- Al₂Rh in No. 123, neutral Rh vacancy, supercell of 24 atoms, under aluminum-rich conditions: DFT (PBE) E_form 0.72 eV
- 6R-CaSi₂ in No. 166, substitutional In impurity at the Si site (site 1 of 2), substituted fraction x = 1/16: PET-OMat-S (machine-learned potential) substitutional energy 0.74 eV